Computed values

With rev-vdW-DF2//r²SCAN+rVV10, we obtain for the reaction O-H* + AlMe3 → O-AlMe2* + CH4 (AlMe3 = trimethylaluminium) at a full inhibitor layer of (dimethylamino)trimethylsilane (bound by SiMe3(NMe2) + H* → SiC3H9* + C2H7N; 2.8 per nm²), less one molecule per cell, on a-SiO2 with a surface OH coverage of 4.1 per nm² (1.45 nm² cell) (remark: not checked against measurements; one patch of a glass that a learned potential made; the slab has a lower form) a transition-state energy relative to the separated reactants of -0.11 eV, a reaction barrier from the adsorbed state of 0.67 eV, a shift of the transition-state energy by the inhibitor, inhibited less uninhibited surface, each at its best site of 0.68 eV, an E(adsorbed products) − E(separated reactants) of -2.40 eV and a ΔE, separated reactants → separated products of -2.21 eV.